Computed values

Crystal  Space group  System  Method  Remark  Result  observed
Mg8O2AsS5  P1  close pair  HSEsol  doubtful: it includes the strain energy of another functional's geometry  pair interaction energy (negative = attractive) -1.448 eV  -
Cu3Au-type Pt3Mn  -  -  HSE06  -  density of states within about 0.4 eV of the Fermi energy 0.503 states/eV per atom; spin polarization around the Fermi energy 18.11 %; largest single-site spin moment (m_max) 4.307 μB  ordered moment 3.6 μB (for Mn)